First-principles data

Crystal & Symmetry & Case & Functional & Remark & Result \\
\hline
rhombohedral Al4 As3 Ga1 N2 & R3m & -0.75% biaxial strain in the (0001) plane & DFT (r2SCAN) & - & wavenumber of the lowest-lying optical phonon at the Brillouin zone centre (negative if imaginary) 51.67 cm-1 \\
tetragonal Ag2 Pd1 Y3 & P4/mmm & at 1 GPa & DFT-PBEsol & - & electronic density of states near the Fermi level (within about 0.2 eV) 0.719 states/eV per atom \\
B2 NiMn & - & +3% uniaxial strain along [001] & hybrid DFT (HSE06) & without LO-TO splitting & ω_max(Γ) 252 cm-1 \\
cubic Mo1 Si1 & P2_13 & on the lattice of VSi & DFT-PBEsol & - & electronic density of states near the Fermi level (within about 0.2 eV) 0.607 states/eV per atom \\
trigonal Cd2 Rh3 Sb1 & P-3m1 & - & SevenNet-l3i5 (machine-learned potential) & doubtful: the cell is unstable against strain in DFT & polycrystalline shear modulus in the Voigt-Reuss-Hill approximation 18.38 GPa; aggregate Young's modulus Y (VRH) 53.07 GPa; elastic tensor component C11 208.7 GPa; elastic tensor component C12 140.9 GPa; elastic tensor component C13 119.7 GPa; elastic tensor component C33 248.2 GPa \\
orthorhombic Ag1 Pt1 Y1 & Cmcm & - & optB88-vdW & - & formation energy per atom -0.91 eV per atom \\
trigonal Al2 Ge2 O8 Sr1 & P-3 & - & PBEsol+D3 & doubtful & hole conductivity effective mass (directional harmonic mean) 5.411 m_e \\
rhombohedral Cs2 N2 Se1 & R-3m & - & PET-MAD-S 1.6+D3(BJ) (machine-learned potential) & - & wavenumber of the lowest-lying optical phonon at the Brillouin zone centre (negative if imaginary) 60.06 cm-1 \\